Computed values

According to PBE, MoWS3Se (space group Cm, no. 8) (remark: doubtful: it includes the strain energy of another functional's geometry) has a formation energy from the elements of -0.83 eV per atom.
According to r²SCAN+D3(BJ), Nb3AlC2 (niobium aluminum carbide) (space group P63/mmc, no. 194) has a DOS near EF (about ±0.4 eV) of 0.253 states/eV per atom.